First-principles data

We ran r²SCAN, for the best-conducting or the mean polarisation on Heusler Cu2HfAl (space group Fm-3m) (remark: above a zero of ε1 at 1.14 eV that is too damped to count) and found that its energy ħω_pl of the lowest plasma resonance (highest-conductivity or mean polarisation) is 16.32 eV. When Sc4Os7Ge6 (space group Im-3m, #229) is calculated with r²SCAN, for the best-conducting or the mean polarisation (remark: above a zero of ε1 at 0.72 eV that is too damped to count), the energy ħω_pl of the lowest plasma resonance (highest-conductivity or mean polarisation) is 21.37 eV. When AuBe2 (space group Fd-3m) (wavelength: 633, thickness: 10) is calculated with r²SCAN, for the best-conducting or the mean polarisation (remark: above a zero of ε1 at 2.12 eV that is too damped to count), the energy ħω_pl of the lowest plasma resonance (highest-conductivity or mean polarisation) is 18.36 eV. We ran r²SCAN, for the best-conducting or the mean polarisation on InSnSb (space group P3m1, #156) (remark: above a zero of ε1 at 0.89 eV that is too damped to count) and found that its energy ħω_pl of the lowest plasma resonance (highest-conductivity or mean polarisation) is 13.56 eV. We ran r²SCAN+rVV10, for the best-conducting or the mean polarisation on Y2GeAs (space group Cmcm, #63) (remark: above a zero of ε1 at 0.77 eV that is too damped to count) and found that its energy ħω_pl of the lowest plasma resonance (highest-conductivity or mean polarisation) is 15.93 eV. When NbW (space group Cmmm, #65) is calculated with r²SCAN, for the best-conducting or the mean polarisation (remark: above a zero of ε1 at 3.78 eV that is too damped to count), the energy ħω_pl of the lowest plasma resonance (highest-conductivity or mean polarisation) is 10.60 eV. We ran r²SCAN, for the best-conducting or the mean polarisation on LuGe2 (space group Cmcm) (remark: above a zero of ε1 at 2.95 eV that is too damped to count) and found that its energy ħω_pl of the lowest plasma resonance (highest-conductivity or mean polarisation) is 16.31 eV. We ran r²SCAN, for the best-conducting or the mean polarisation on Sc5SbTe4 (space group I4/m, #87) (remark: above a zero of ε1 at 1.59 eV that is too damped to count) and found that its energy ħω_pl of the lowest plasma resonance (highest-conductivity or mean polarisation) is 16.61 eV. We ran r²SCAN+rVV10, for the best-conducting or the mean polarisation on Pa2Os (space group I4/mcm) (remark: above a zero of ε1 at 1.85 eV that is too damped to count) and found that its energy ħω_pl of the lowest plasma resonance (highest-conductivity or mean polarisation) is 14.58 eV. When PrRu2Al10 (space group Cmcm, #63) is calculated with r²SCAN, for the best-conducting or the mean polarisation (remark: above a zero of ε1 at 0.32 eV that is too damped to count), the energy ħω_pl of the lowest plasma resonance (highest-conductivity or mean polarisation) is 16.80 eV. We ran r²SCAN, for the best-conducting or the mean polarisation on Sm2MgGe2 (space group P4/mbm) (remark: above a zero of ε1 at 0.66 eV that is too damped to count) and found that its energy ħω_pl of the lowest plasma resonance (highest-conductivity or mean polarisation) is 14.35 eV. When V5Ge (space group P42/mmc, #131) (wavelength: 633, thickness: 10) is calculated with r²SCAN, for the best-conducting or the mean polarisation (remark: above a zero of ε1 at 0.71 eV that is too damped to count), the energy ħω_pl of the lowest plasma resonance (highest-conductivity or mean polarisation) is 20.97 eV. We ran r²SCAN+rVV10, for the best-conducting or the mean polarisation on Sb3Te2 (space group R-3m, #166) (remark: above a zero of ε1 at 0.96 eV that is too damped to count) and found that its energy ħω_pl of the lowest plasma resonance (highest-conductivity or mean polarisation) is 16.54 eV. When ScNi4P3 (space group Pnma, #62) (wavelength: 633, thickness: 10) is calculated with r²SCAN, for the best-conducting or the mean polarisation (remark: above a zero of ε1 at 1.64 eV that is too damped to count), the energy ħω_pl of the lowest plasma resonance (highest-conductivity or mean polarisation) is 19.97 eV. We ran r²SCAN, for the best-conducting or the mean polarisation on CoTi3Se6 (space group R-3) (remark: above a zero of ε1 at 0.54 eV that is too damped to count) and found that its energy ħω_pl of the lowest plasma resonance (highest-conductivity or mean polarisation) is 20.01 eV. We ran r²SCAN, for the best-conducting or the mean polarisation on MgTi4N5 (space group Immm, #71) (remark: above a zero of ε1 at 2.05 eV that is too damped to count) and found that its energy ħω_pl of the lowest plasma resonance (highest-conductivity or mean polarisation) is 11.73 eV.